Simulation summary

Compound; Space group; Case; Method; Remark; Result; measured
CaMgAu₂; #123; -; hybrid DFT (HSE06); -; B_0 63 GPa; -
SiC; #44; at a pressure of 16 GPa; hybrid DFT (HSE06); -; theoretical bandgap energy 0.97 eV; SiC (phase not stated) at ambient pressure: band gap = 3.26 eV
CsTlHfF6; P312; -; hybrid DFT (HSE06); -; theoretical bandgap energy 6.29 eV; -
GaNbO4; I-4; +2% uniaxial strain along [110]; G0W0+BSE; -; "ground-state direct-exciton binding energy 2.543 eV; excitation energy of the lowest-lying bright excitonic state 5.255 eV; refractive index at λ = 589 nm from the Bethe–Salpeter equation 1.635"; -
Mo₂P₃; #187; +1.5% (0001) biaxial strain; HISS; -; theoretical bandgap energy 0.00 eV; -
Sr2PtSe; P4/mmm; on the lattice of Ba2PtSe; DD-RSH-CAM; -; theoretical bandgap energy 1.97 eV; -
AgCuIn₂Te₄; #82; at a pressure of 3 GPa; DFT-PBEsol; -; mean atomic volume 29.6 Å³/atom; -
CoV2S6; C2/m; -; rVV10; -; average Co-site bond length (6 nearest neighbors) 2.317 Å; -
Rb₂MoI₄Br₂; #139; -; PBEsol+DMFT; -; "largest local d moment surviving at long times in the paramagnet 1.986 μ_B; largest instantaneous d-electron local moment 2.431 μ_B; quasiparticle mass enhancement factor m*/m_b 3.016"; -
SiSSe; #12; -4.5% (001) biaxial strain; rVV10; without LO-TO splitting; ω_max(Γ) 561 cm^-1; -
Sb₂CrO₂S₃; #139; -; SevenNet-0 (machine-learned potential); -; "Hill shear modulus 32.66 GPa; modulus of elasticity (Hill average) 84.67 GPa; C11 125.6 GPa; C12 54.82 GPa; C13 29.50 GPa; C33 144.3 GPa"; -
Hf2SnSe6; P-3m1; +1.5% biaxial strain in the (0001) plane; N12-SX; -; theoretical direct gap E_g,dir 1.873 eV; -
ordered Cu₂Sn₀.₅Ge₀.₅S₃; #8; -; PET-OMAD-S (machine-learned potential); -; "Hill shear modulus 26.54 GPa; modulus of elasticity (Hill average) 71.49 GPa; highest Gamma-point phonon wavenumber of the calculated cell 364.9 cm^-1; mixing enthalpy with respect to Imm2 Cu₂GeS₃ and Imm2 Cu₂SnS₃ 2.933 meV atom⁻¹; Poisson's ratio (Voigt–Reuss–Hill average) 0.347; speed of sound (longitudinal, polycrystalline) 4.899 km s⁻¹"; -
SnHfO₃; #221; -; MACE-MPA-0 (machine-learned potential); -; "Hill shear modulus 71.31 GPa; modulus of elasticity (Hill average) 187.0 GPa; highest Gamma-point phonon wavenumber of the calculated cell 552.4 cm^-1; relative energy E_rel (reference: R3m structure) 111.4 meV atom⁻¹; Poisson's ratio (Voigt–Reuss–Hill average) 0.311; speed of sound (longitudinal, polycrystalline) 5.682 km s⁻¹"; -
VPd₃Au₂; #65; -; DFT-PBEsol; not the ground state; mean atomic volume 15.1 Å³/atom; -
TaV₂C; #194; -; MACE-MPA-0 (machine-learned potential); -; "C11 258.2 GPa; C12 299.7 GPa; C13 181.5 GPa; C33 361.3 GPa; C44 14.73 GPa"; -
CaAuNiGe₂; #119; -; DFT (r2SCAN); without LO-TO splitting; ω_max(Γ) 235 cm^-1; -
PbSi3C6; Cm; at 10 GPa; WC; -; D(E) averaged from about 0.2 eV below to about 0.2 eV above E_F 0.172 states/eV per atom; -
Ru3NiAl4; Pmmm; -; DFT (r2SCAN); -; mean atomic volume 12.9 Å³/atom; -
Ca2VI6; P-31m; -; rVV10; -; formation energy -1.58 eV atom⁻¹; -
ordered Cs₀.₅Rb₀.₅Mg₀.₇₅Cd₀.₂₅P; #42; -; DFT-PBEsol; -; formation energy -0.58 eV atom⁻¹; -
AgZnAlS₃; #8; -; hybrid DFT (HSE06); -; frequency of the lowest Γ-point optical mode (negative values denote imaginary frequencies) 51.88 cm^-1; -
CaLa₂Pd₃; #123; -; HISS; -; D(E) averaged from about 0.4 eV below to about 0.4 eV above E_F 0.482 states/eV per atom; -
Ta2RuAl3; P63/mmc; -; revTPSS; doubtful: it includes the strain energy of another functional's geometry; formation energy -0.42 eV atom⁻¹; -